Compound & Space group & Method & Enthalpy of formation [eV/atom] & measured \\
\hline
TlCuAlF6 & C2 & r2SCAN & -2.74 & - \\
CsMgNpF6 & Imma & r2SCAN & -3.75 & - \\
BaAuSi & P-6m2 & r2SCAN & -0.66 & - \\
TbYO2(O2) & Cm & r2SCAN & -3.24 & - \\
Na3CoCr3Se8 & R-3m & r2SCAN & -0.90 & - \\
Cu3CdCl8 & C2/m & r²SCAN+U+rVV10 & -0.87 & - \\
K3ErY2Se6 & C2/m & r²SCAN+rVV10 & -2.06 & - \\
La3PdAg3 & Imm2 & r2SCAN & -0.40 & - \\
Mn2SnF6 & C2/m & r²SCAN+U & -2.70 & - \\
Ca3Cu3(AsO4)4 & C2 & r2SCAN & -1.78 & - \\
HfIrPt2 & P4/mmm & r2SCAN & -1.03 & - \\
RuRhAl2 & Fm-3m & r2SCAN & -0.99 & - \\
YCoRuGa2 & I-4m2 & r2SCAN & -0.39 & - \\
Yb2CuOsO6 & C2/m & r2SCAN & -2.15 & - \\
Ta8WMo2 & C2/m & r2SCAN & -0.10 & - \\
RbSr2NbO5 & Immm & r2SCAN & -2.91 & - \\
Y3GeTe2 & Immm & r²SCAN+rVV10 & -1.51 & - \\
ScZrInAl & P4mm & r2SCAN & -0.48 & - \\
Y4BiAs2Te & P2/m & r²SCAN+rVV10 & -1.63 & - \\
Ni4Rh2Pt3 & C2/m & r2SCAN & -0.06 & - \\
GaSn2Sb & I-42d & r²SCAN+rVV10 & -0.02 & - \\
Rb3Bi2ScS6 & C2/m & r²SCAN+rVV10 & -1.29 & - \\
TaPd2Au2 & C2/m & r2SCAN & -0.33 & - \\
MgHgUI6 & P312 & r²SCAN+rVV10 & -0.92 & - \\
La2Ni2Ga3 & C2/m & r2SCAN & -0.57 & - \\
Na3Ag3ZnF8 & R-3m & r2SCAN & -2.15 & - \\
Sr2Au3Al & Fmmm & r2SCAN & -0.71 & - \\
Cs2HgCl2F2 & I4/mmm & r²SCAN+rVV10 & -2.13 & - \\
zinc(II) selenide & P6_3mc & r2SCAN & -0.85 & ZnSe (zincblende, F-43m): formation enthalpy = -163.2 kJ/mol (300 K) \\
PaIBr2 & Imm2 & r²SCAN+rVV10 & -1.40 & - \\
Rb3LaY2Te6 & C2/m & r²SCAN+rVV10 & -1.68 & - \\
C7H6N2S3 & P2_1/c & r²SCAN+rVV10 & -0.01 & - \\